Computed values

PBEsol on r2SCAN geometries run on cubic nickel monoaluminide in Pm-3m, Hf impurity, rich limits from the elemental reference phases or the onset of spontaneous vacancy formation, neglecting secondary compound phases (remark: the same calculation in r2SCAN missed its lab check; this route is in doubt) finished: equilibrium activation energy of diffusion by Ni vacancies, from its most stable site (Ni-rich) = 6.74 eV, equilibrium activation energy of diffusion by Al vacancies, from its most stable site (Ni-rich) = 2.59 eV, equilibrium activation energy of diffusion by Ni vacancies, from its most stable site (Al-rich) = 3.38 eV, equilibrium activation energy of diffusion by Al vacancies, from its most stable site (Al-rich) = 3.71 eV
r²SCAN run on Σ3 [1-10] tilt ATGB in fcc Al with (55-1) and (117) terminating planes (remark: not checked against measurements) finished: work of separation = 1.84 J/m²
PBEsol run on GaN (wurtzite), La content 33.3% of cation sites, (0001) film, -2% biaxial strain, one Ga32La16N48 SQS, single-domain (remark: not checked against measurements) finished: piezoelectric constant e31 = -1.05 C/m², piezoelectric constant e15 = -0.75 C/m², piezoelectric constant e31,f of a clamped film = -1.17 C/m²
r2SCAN on HSE06 geometries run on zincblende SiGe, point defect V_Ge, an ordered alloy, charge -3, spin 1/2, about C2v symmetry, nucleus: Ge with 4 Si at 2.41 to 2.46 Å, 4.35 Å from the atom with the most spin, mean of 4 alike (remark: a lower, rearranged state exists; the state is in doubt; the isotropic part lacks core polarization) finished: isotropic ⁷³Ge hyperfine coupling a = -7.08 MHz, axial ⁷³Ge hyperfine coupling b (A∥ = a + 2b) = -0.87 MHz
HISS run on alpha-gallium mononitride, point defect Mo_Ga, μ_tot(q = +2) = 1 μB, μ_tot(q = +1) = 2 μB (remark: such values missed their lab check) finished: emission width at 0 K (electron capture at charge +2) = 0.51 eV, emission width at 0 K (hole capture at charge +1) = 0.50 eV
r2SCAN+rVV10 run on Rh_4 on the α-cristobalite SiO2(101) surface, surface F concentration 4.9 nm⁻², most stable three-dimensional or standing geometry finished: shortest Rh-Rh distance within the cluster = 2.40 Å, shortest distance to a surface F atom = 2.13 Å, net Bader charge on the cluster = 0.31 e, net Hirshfeld spin moment on the cluster = 0.1 μB, adhesion energy against the free cluster frozen in this shape (positive if bound) = 1.46 eV
r²SCAN run on Al self-diffusion along the coherent interface of Al(111) with Ti-terminated TiN(111), 1:1 coincidence cell, rotation angle 0°, TiN strained by -5.6% and -5.6% (remark: this method missed its lab check; an idealized interface) finished: formation energy of the Al vacancy = 0.73 eV
ωB97X-D3(BJ) run on gas-phase reaction MoOCl4 + SiH3OH → MoO(OSiH3)Cl3 + HCl, second reactant: a molecular model of a lone silanol, in its smallest model; surface modeled: silica finished: Mo-Cl distance (reacting bond in the first reactant) = 2.27 Å, Mo-Cl Mayer bond order (reacting bond in the first reactant) = 1.09, Hirshfeld charge on the Mo in the first reactant = 0.82 e, H-O distance (reacting bond in the second reactant) = 0.96 Å, H-O Mayer bond order (reacting bond in the second reactant) = 0.94
r2SCAN on r2SCAN+rVV10 geometries run on Pbcn ZrO2 (100) slab in vacuum (6 cation layers), indices based on a 5.0 × 5.6 × 5.2 Å unit cell, +3% in-plane biaxial strain, no adsorbates (remark: not checked against measurements) finished: energy of the equally strained crystal that it was cut from relative to the bulk monoclinic (P21/c) phase without strain = 131.1 meV per cation
ωB97M-V//ωB97X-D3(BJ) run on gas-phase dissociation TiCl4(NCMe)⁻ (in loosely held pieces) → TiCl3(NCMe) + Cl⁻, NCMe: acetonitrile (remark: not checked against measurements) finished: dissociation energy at 0 K = 2.48 eV
scalar-relativistic LDA run on isolated neutral F–F atom pair, pair energy minus the sum of the isolated-atom energies, lowest state found (remark: not checked against measurements) finished: interaction energy (0.07 Å apart) = 10520.5 eV, interaction energy (0.1 Å apart) = 6245.5 eV, interaction energy (0.125 Å apart) = 4372.3 eV, interaction energy (0.15 Å apart) = 3210.3 eV, interaction energy (0.2 Å apart) = 1927.3 eV, interaction energy (0.25 Å apart) = 1260.8 eV
transition-state theory on r2SCAN-D4//PBE0-D3(BJ) run on gas-phase reaction GeCl3(NHiPr) → GeCl3(NH2) + propene (remark: not checked against measurements) finished: log10 of the high-pressure rate constant in s⁻¹ (200 °C) = -14.9, log10 of the high-pressure rate constant in s⁻¹ (300 °C) = -9.9, log10 of the high-pressure rate constant in s⁻¹ (400 °C) = -6.4
LAK on r2SCAN geometries run on In-Ga-Zn oxide (amorphous, 4:1:1 metal atomic ratio), O atom (bonded to 2 In, 1 Ga and 1 Zn; 3.08 Å from the defect) at an O vacancy holding one H (charge -1; as H on metal; the missing O was bonded to 4 In; nearest metals Ga at 1.7 Å, In at 1.7 Å, In at 1.8 Å, In at 3.2 Å and Zn at 3.6 Å) (remark: such values missed their lab check; a learned potential made the glass; it may ionize in a larger cell; metals trap two of the electrons, and in HSE06 such forms are almost never as stable as charge +1; the sign means little, as η is near 1) finished: quadrupole coupling C_Q of ¹⁷O = 1.18 MHz
transition-state theory on rev-vdW-DF2//r2SCAN+rVV10 (no better than guessing on published processes) run on natively oxidized Cu (modeled by Cu2O(100), 5.6 μ-OH/nm²) vs SiOCH (modeled by methylated a-SiO2, 2.8 Si-CH3/nm², 1.4 OH/nm²), initial uptake of bis(ethylcyclopentadienyl)ruthenium after the inhibitor acetic acid (100 Pa; a layer with a one-molecule gap in each cell wherever it stays, which leaves SiOCH with none), p_precursor = 10 Pa (remark: this method missed its lab check on sticking probabilities; first steps on ideal surfaces, not a film's selectivity; one patch of a glass that a learned potential made; the limits are for a further step that takes 1 s or no time; the slab may have a lower form; this approach missed its lab check on selectivity; uptake on SiOCH may be too high; uptake on oxidised Cu may be too low) finished: lower limit of log10 of the uptake rate on oxidised Cu over that on SiOCH (150 °C) = -2.9, upper limit of log10 of the uptake rate on oxidised Cu over that on SiOCH (150 °C) = 0.1
ωB97M-V/C-PCM//B3LYP-D4 with no outer waters run on reaction [Zr(OH)4(H2O)2] + C2H5NO2 ⇌ [Zr(C2H4NO2)(OH)3(H2O)] + 2 H2O in aqueous solution, ligand, in any protonation state: glycinate (remark: not checked against measurements, and ωB97M-V/SMD's mean absolute error on binding constants is 8.1 log units) finished: log10 of the equilibrium constant at 25 °C = 9.6
scalar-relativistic r2SCAN run on isolated neutral H–Mn atom pair, lowest electronic state found, classical scattering, repulsive part of the potential, Mn projectile on a stationary H target, lab-frame energy (remark: not checked against measurements) finished: nuclear stopping cross section (at 5550 eV) = 151 eV Å², nuclear stopping cross section (at 16651 eV) = 208 eV Å², nuclear stopping cross section (at 55502 eV) = 234 eV Å², nuclear stopping cross section (at 166506 eV) = 197 eV Å²
ωB97M-V//ωB97X-D3(BJ) run on gaseous GeH3(OtBu), name: (tert-butoxy)germane (remark: the ion is at best metastable) finished: Ge 4p share of the extra electron's orbital in the relaxed anion = 43 %, O 2p share of the extra electron's orbital in the relaxed anion = 16 %, H 1s share of the extra electron's orbital in the relaxed anion = 16 %, Ge 4s share of the extra electron's orbital in the relaxed anion = 16 %, share of the extra electron's orbital in the relaxed anion that lies outside the free atoms' occupied shells = 4 %, root-mean-square radius of the extra electron's orbital in the relaxed anion = 2.1 Å
r2SCAN+rVV10 run on Cl/TiN(100) with 8.4 Cl atoms nm⁻² adsorbed on the originally clean surface, 0.71 nm² slab cell finished: mean Bader charge (added Cl bonded to 1 Ti) = -0.50 e, mean Cl-Ti bond length (added Cl bonded to 1 Ti) = 2.210 Å
DD-r2SCAN run on 3C-carborundum in F-43m, point defect W_Si, minimum-energy configuration at every charge state (remark: not checked against measurements) finished: relaxation volume (charge 0) = 8.1 Å³, slope of the formation energy with tensile biaxial strain in the (001) plane (charge 0) = -160 meV/%, slope of the formation energy with tensile strain under uniaxial stress along [110] (charge 0) = -85 meV/%
RPBE + harmonic transition-state theory on rescaled r2SCAN geometries and vibrations run on Rh in Fm-3m, N migration by the interstitial mechanism, under 1 bar each of NH3 and H2, as if the solution stayed dilute and no compound formed (remark: the same calculation in r2SCAN missed its lab check on diffusivities) finished: log10 of the permeability in atoms/(m s) (100 °C) = -25.0, log10 of the permeability in atoms/(m s) (400 °C) = -3.2, log10 of the permeability in atoms/(m s) (800 °C) = 7.1
ωB97X-D3(BJ) run on gaseous Ti(MeCp)Br3⁻, doublet, anion of: tribromo(methylcyclopentadienyl)titanium finished: lowest Hirshfeld spin population on one Br atom = 0.02, highest Hirshfeld spin population on one Br atom = 0.04
r²SCAN run on wurtzite Al0.75Sc0.25N:Si with 12.5% cation-site substitution and 4.17% of cation sites vacant for charge compensation, zero stress, one Al28Sc12Si6N48 special quasirandom structure (SQS), single-domain (remark: the same calculation in r2SCAN+rVV10 missed its lab check) finished: piezoelectric constant d33 = 12.9 pm/V, piezoelectric constant d31 = -4.4 pm/V, piezoelectric constant d15 = -2.0 pm/V, piezoelectric constant d33,f of a clamped film (along c) = 8.94 pm/V
HSE06+rVV10 on r2SCAN+rVV10 geometries run on one rhodium atom on free-standing graphene with a six-atom hole (one ring) whose 6 rim atoms are replaced by oxygen (remark: not checked against measurements) finished: barrier to pass through the sheet from where it lands = 1.55 eV
ωB97M-V//ωB97X-D3(BJ) run on gas-phase dissociative electron attachment e⁻ + SnMe(OH)2 → Sn(OH)2⁻ + CH3 (remark: not checked against measurements) finished: thermochemical threshold energy at 0 K = 0.28 eV
r²SCAN run on tetragonal copper dialuminide in I4/mcm, point defect Mo_Al finished: Bader charge of Mo = -0.61 e, magnetic moment of Mo = 0.0 μB, relaxation volume = -2.1 Å³, shortest Mo-Al distance = 2.54 Å, shortest Mo-Cu distance = 2.74 Å
DD-PBE0 run on F on O's site in amorphous InGaZnO4 (cooled at 270 K/ps), at an O site originally bonded to Ga at 1.88 Å, In at 2.08 Å, Zn at 2.28 Å, In at 2.36 Å (remark: a learned potential made the glass; not checked against measurements; one site in one model; includes a lasting rearrangement of the glass) finished: transition level below conduction band (+1/-1) = -0.09 eV
r²SCAN run on tetragonal (P42/nmc) HfO2 with Y on 6.25% of the cation sites and compensating vacancies on 1.56% of the O sites, clamped to the polar phase's (111) plane at +1% biaxial strain, in its own lowest orientation, one quasi-random Hf30Y2O63 cell (remark: the same calculation in r2SCAN+rVV10 missed its lab check; the tetragonal cell is distorted, and is tetragonal only on average) finished: mean static permittivity (at fixed strain) = 44.0, static permittivity normal to the film (at fixed strain, with its fourfold axis at about 55° to the film's normal) = 31.1, lowest principal static permittivity (at fixed strain) = 19.3, middle principal static permittivity (at fixed strain) = 36.7, highest principal static permittivity (at fixed strain) = 76.2
DD-PBE0 on HSE06 geometries run on sinoite (disilicon dinitride oxide), point defect Cu_Si, charge +1, spin 2, about C1 symmetry, nucleus: N with 2 Si at 1.74 to 1.75 Å and 1 Cu at 1.97 Å, 1.97 Å from the atom with the most spin finished: isotropic ¹⁴N hyperfine coupling a = 11.8 MHz, axial ¹⁴N hyperfine coupling b (A∥ = a + 2b) = 9.16 MHz, quadrupole coupling eQVzz/h of ¹⁴N = 4.76 MHz, net spin on the atom (in its Voronoi cell) = 0.882 electrons
transition-state theory on r2SCAN+rVV10 run on amorphous WO3 with 4.1 OH per nm² (a model of tungsten's native oxide), (1,3-cyclohexadiene)(p-cymene)ruthenium adsorbed, 1.46 nm² cell (remark: not checked against measurements; an electron probably moves on adsorption; one patch of a glass that a learned potential made; the adsorbed molecule is an ion) finished: Arrhenius activation energy of molecular desorption (250 °C) = 1.13 eV, log10 of the prefactor of molecular desorption in s⁻¹ (250 °C) = 18.6, log10 of the rate constant of molecular desorption in s⁻¹ (150 °C) = 5.1, log10 of the rate constant of molecular desorption in s⁻¹ (250 °C) = 7.7, log10 of the rate constant of molecular desorption in s⁻¹ (350 °C) = 9.4, log10 of the rate constant of molecular desorption in s⁻¹ (450 °C) = 10.7
RPBE ΔSCF on r2SCAN+rVV10 geometries run on O-precovered Ru(0001) (0.25 ML, hcp sites, 2×2), Cl atom (bonded to Al, and to Ru of the surface) of intact adsorbed AlCl3, adsorbate coverage of 0.99 per nm² (remark: its lab check passed, but had no case like this) finished: core-level Cl 2p3/2 binding energy (from the Fermi level, calibrated to one measured line) = 198.82 eV
r²SCAN run on amorphous In-Ga-Zn oxide (In:Ga:Zn = 2:3:1), Ga atom (neighbours O at 1.89, 1.89, 1.93, 2.00 and 2.11 Å; nearest metal Ga at 2.99 Å; 2.66 Å from the defect) at interstitial H (charge 0; as H on metal; nearest metals Zn at 1.8 Å, Ga at 2.6 Å, Ga at 2.7 Å, Ga at 2.9 Å and Zn at 3.1 Å) (remark: a learned potential made the glass; this form is never the stable one in HSE06) finished: net s spin on the atom (in its PAW sphere) = -0.002 electrons, net p spin on the atom (in its PAW sphere) = -0.002 electrons, net d spin on the atom (in its PAW sphere) = 0.000 electrons
r²SCAN run on zinc-blende AlAs in F-43m, B on Al's site, neutral finished: distance from B to As (the 4 nearest As) = 2.18 Å, stretching force constant between B and As (the 4 nearest As) = 4.1 eV/Å²